Computed values

Crystal	Space group	Theory	Calculated band gap [eV]
rhombohedral PbNiSe2O8	R-3	r²SCAN+U	3.85
Sc3RuB7	Cmcm	r²SCAN	0.00
LaYCu2O2Te2	P4mm	HSE	2.02
monoclinic C13H20N2O5	C2/c	HSE	4.40
trigonal ZnGd6Si2S14	P3	HSE	2.94
monoclinic aluminum tantalate	C2/m	HSE	5.78
ZnSiP	C2/m	HSE	0.61
monoclinic Pt8Rh2V	C2/m	r²SCAN	0.00
CsMoH2Cl8	P-1	HSE	1.50
trigonal Cd2AgCs3Br8	P-3m1	HSE	3.27
triclinic MgCrO4·11H2O	P-1	HSE	4.65
orthorhombic Cu2K2SeS	Amm2	HSE	2.55
monoclinic C5H4ClNO2	P2_1/c	HSE	3.71
monoclinic C7H5I2O2Re	C2/m	HSE	2.88
triclinic CrRaP2O7	P-1	HSE	4.69
monoclinic ScAgP2O7	C2	r²SCAN	3.59